Simulation summary

Formula  Symmetry  Case  Functional  Substitution energy [eV]
Ni2AuGa  P4/mmm  Pb substituting for Ga, 1 in 8  GGA-PBEsol  1.65
monoclinic As2Se3  C2/m  Re on the As site (Re_As) (6-fold site), 1 of 12 replaced  rVV10  1.00